Calculated properties

Crystal; Space group; System; Theory; Remark; Result
hexagonal tantalum diboride (TaB₂); No. 191; Oᵢ diffusion, in the (001) plane, along the fastest direction, H₂O and H₂ at 1 bar each, hypothetical dilute solid solution with no compound phases; PBEsol + harmonic transition-state theory on rescaled r²SCAN geometries and vibrations; "not checked against measurements; the real crystal is probably full of vacancies, unlike this ideal one; a lower path may have been missed"; "log10 of the permeability in atoms/(m s) (100 °C) -47.2; log10 of the permeability in atoms/(m s) (400 °C) -17.3; log10 of the permeability in atoms/(m s) (800 °C) -3.3"
orthorhombic dinickel silicide (Ni₂Si); No. 62; Bᵢ diffusion, along [010], the fastest diffusion direction, p(B₂H₆) = p(H₂) = 1 bar, assuming a dilute solution and no compound formation; PBEsol + harmonic transition-state theory on rescaled r²SCAN geometries and vibrations; "not checked against measurements; reaching this path from the most stable site may cost more"; "log10 of the permeability in atoms/(m s) (100 °C) -6.4; log10 of the permeability in atoms/(m s) (400 °C) 8.6; log10 of the permeability in atoms/(m s) (800 °C) 15.6"
hexagonal molybdenum phosphide (MoP); No. 187; Cᵢ diffusion, in the (001) plane, along the fastest direction, CH₄ and H₂ at 1 bar each, hypothetical dilute solid solution with no compound phases; r²SCAN + harmonic transition-state theory; not checked against measurements; "log10 of the permeability in atoms/(m s) (100 °C) -52.9; log10 of the permeability in atoms/(m s) (400 °C) -17.0; log10 of the permeability in atoms/(m s) (800 °C) -0.2"
Al; Fm-3m; Ar migration by the interstitial mechanism, at rest Ar takes a site of Al and pushes that atom out, under 1 bar of Ar, as if the solution stayed dilute and no compound formed; r²SCAN+rVV10 + harmonic transition-state theory on rescaled r²SCAN geometries and vibrations; "not checked against measurements; the small cell strains the interstitial, raising its energy; the small cell strains the saddle, raising its energy; reaching this path from the most stable site may cost more"; "log10 of the permeability in atoms/(m s) (100 °C) -105.3; log10 of the permeability in atoms/(m s) (400 °C) -51.1; log10 of the permeability in atoms/(m s) (800 °C) -25.9"
cubic purple plague (AuAl₂); No. 225; Pᵢ diffusion, resting configuration: P substitutes for Au and expels it, in P2 gas at 1 bar, ideal dilute solution without compound formation; r²SCAN+rVV10 + harmonic transition-state theory on rescaled r²SCAN geometries and vibrations; "not checked against measurements; the lowest interstitial has a host atom off its site, which may take a high barrier to reach; in the undisturbed crystal it would dissolve less, bind to vacancies more strongly and perhaps move faster; reaching this path from the most stable site may cost more"; "log10 of the permeability in atoms/(m s) (100 °C) -4.9; log10 of the permeability in atoms/(m s) (400 °C) 5.5; log10 of the permeability in atoms/(m s) (800 °C) 10.4"
cubic hafnium nitride (HfN); No. 225; Heᵢ diffusion, exposed to helium at 1 bar, assuming the solute remains dilute and no compound precipitates; r²SCAN+rVV10 + harmonic transition-state theory on rescaled r²SCAN geometries and vibrations; not checked against measurements; "log10 of the permeability in atoms/(m s) (100 °C) -58.7; log10 of the permeability in atoms/(m s) (400 °C) -25.4; log10 of the permeability in atoms/(m s) (800 °C) -9.9"
hexagonal palladium silicide (Pd₂Si); No. 189; Bᵢ diffusion, fast-diffusion direction, little anisotropy, B₂H₆/H₂ atmosphere at 1 bar per gas, dilute-limit model excluding compound formation; PBEsol + harmonic transition-state theory on rescaled r²SCAN geometries and vibrations; "not checked against measurements; beyond the dilute limit, so only a formal value"; "log10 of the permeability in atoms/(m s) (400 °C) 11.4; log10 of the permeability in atoms/(m s) (800 °C) 17.6"
tetragonal dititanium nitride (Ti₂N); No. 136; Brᵢ diffusion, along the fastest direction [001], p(Br₂) = 1 bar, assuming a dilute solution and no compound formation; r²SCAN+rVV10 + harmonic transition-state theory on rescaled r²SCAN geometries and vibrations; "not checked against measurements; the small cell strains the saddle, raising its energy; one saddle of the network is mostly a move of host atoms, with an assumed prefactor; rough, as the barrier is comparable to kT"; "log10 of the permeability in atoms/(m s) (100 °C) -34.2; log10 of the permeability in atoms/(m s) (400 °C) -11.5; log10 of the permeability in atoms/(m s) (800 °C) -0.9"